First-principles data

formula	symmetry	method	remark	result
AgGeNS	C2/c, no. 15	r2SCAN	-	Hill-averaged shear modulus GH 10.73 GPa; VRH-averaged elastic modulus E 29.28 GPa; highest Γ-point phonon frequency of the simulation cell 899.1 cm⁻¹; ν (Hill average) 0.365; polycrystalline longitudinal elastic wave velocity vl 3.282 km s⁻¹; polycrystalline shear wave velocity 1.514 km s⁻¹
Lu4Te3S3	Pm	LDA	doubtful: it includes the strain energy of another functional's geometry	energy relative to the composition-weighted average of Lu₂Te₃ and Lu₂S₃ in their P21/m forms 27.45 meV per atom